Simulation summary

compound  space group  case  functional  remark  result  expt.
rock-salt lead telluride  Fm-3m  -  LDA  -  polycrystalline P-wave velocity 3.249 km/s; aggregate shear-wave velocity VS 1.866 km/s; θD from elastic constants 192.7 K  longitudinal speed of sound = 2910 m/s (rock-salt, ultrasonic), transverse speed of sound = 1610 m/s (300 K, ultrasonic pulse-echo), Debye temperature = 130 K (rock salt, 300 K)
indium dibromide  Pnna  (001) face, 10.3 Å thick  HSE06  -  calculated direct band gap 3.728 eV  -
Co2FeAl  Fm-3m  Zn substituting for Al, 1 in 8  r²SCAN+rVV10  -  D(E) averaged from about 0.4 eV below to about 0.4 eV above EF 0.453 states/eV per atom; near-EF spin polarization -18.46 %; total spin magnetic moment of the cell 40.27 μ_B; largest local spin magnetic moment μ_spin 2.933 μ_B  -
tribarium silicate  I4/mcm  Si-site Nb (NbSi), on 1 of 4 sublattice sites  HSE06  -  calculated maximum gap around the Fermi energy 3.107 eV; calculated HOMO-LUMO gap 0.554 eV; total spin magnetic moment of the cell 1 μ_B; largest local spin magnetic moment μ_spin 0.345 μ_B  -
Ge2 Pd1 Pt7 Si4 Sn2 Zr8  Cm  -  PET-MAD-S 1.6 (machine-learned potential)  -  formation enthalpy -1.07 eV atom⁻¹  -
Mn1 O6 Sr1 Te1  P312  (11-20) face, 7.6 Å thick  r²SCAN+rVV10  -  total magnetic moment per atom 0.33 μ_B/atom  -
ordered Sc0.25In0.25Al0.5N  P3m1  neutral In-on-Sc antisite (InSc) (site 2 of 2), 48-atom host supercell, chemical potentials taken from the elemental phases  r2SCAN  -  formation energy 3.62 eV  -
hexagonal InGaO3  P63/mmc  -  r²SCANh  -  calculated maximum gap around the Fermi energy 3.165 eV; calculated HOMO-LUMO gap 3.165 eV  InGaO3 (β-Ga2O3 type, C2/m): band gap = 3.3 eV (approximate)
Ni3 Ru4  C2/m  -  r²SCAN+rVV10  -  formation enthalpy 0.12 eV atom⁻¹  -
Al4 Co5 Cr1  P4/mmm  (110) face, 8.0 Å thick  PBEsol  -  ⟨dNN⟩ 2.387 angstrom; height difference between the highest and lowest nuclei in the film 6.260 angstrom; minimum interatomic distance 2.268 angstrom  -
Al3 Hf3 Pd2 Rh1  -  (10-10)-oriented slab, around 12 Å in thickness, indices relative to the ordered structure's axes  LDA  -  D(E) averaged from about 0.2 eV below to about 0.2 eV above EF 0.782 states/eV per atom  -
Hf1 O10 V1 W2  Cm  -  HSE12  -  total magnetic moment per atom 0.07 μ_B/atom  -
Y2ScAg  P4/mmm  (110) surface, 4.9 Å film  HSE06  doubtful: it includes the strain energy of another functional's geometry  surface energy σ 0.85 J m⁻²  -
ordered LaNi2Ge0.5Si1.5  P-4m2  -  AM05  -  D(E) averaged from about 0.4 eV below to about 0.4 eV above EF 0.646 states/eV per atom  -
Au5Ag4Al  P4/mmm  -  PET-MAD-S 1.6 (machine-learned potential)  -  formation enthalpy -0.12 eV atom⁻¹  -
Zr3TiMo2N6  P-1  neutral N vacancy (next to 1 Mo, 2 Ti and 3 Zr), 36-atom cell  r2SCAN  -  mean radial displacement of the defect's first coordination shell (positive outward) 0.027 angstrom; maximum host-atom displacement 0.140 angstrom  -